First-principles data

Formula	Space group	System	Method	Remark	Result	experiment
MgSO4	I41/a	-	r2SCAN	-	density 2.91 g/cm³; energy above competing phases 131 meV/atom; cohesive energy 4.66 eV/atom	MgSO4 (orthorhombic, Cmcm): density 2.96 g/cm³; MgSO4 (phase not stated): cohesive energy 2708.1 kJ/mol (enthalpy of atomisation at 298 K)
cubic ScN	-	H interstitial (H_i)	r2SCAN	may include the filling of a band	binding energy of one added H atom -1.06 eV	-
triclinic CsLa4Ta5W3O28	P1	-	r2SCAN	-	net moment 0.00 μB per atom	-
tetragonal TaSiTe	P4/nmm	-	r2SCAN	-	energy of formation -0.42 eV per atom	-